compound, system, method, remark, atoms-in-molecules (AIM) charge on N in the ground state [e], "Q_Bader of N (final state, incl. core-hole charge) [e]"
β-Si3N4(0001) surface with 6.0 NH2 and 6.0 NH groups per nm², "surface N atom (bonded to 2 Si, and to Hf of the adsorbate; 1.4 Å below the adsorbate-free surface's top heavy atom) beside the adsorbed product of the step Hf-N-H* + SiH2I2 → Hf-N-SiH2I* + HI (earlier: HfCl4 binds at N-H and loses Cl as HCl, then NH3 replaces the grafted group's Cl with NH2, releasing HCl (three times)), 0.67 nm⁻² coverage", r2SCAN on r2SCAN+rVV10 geometries, the product may have lower forms, -2.16, -1.64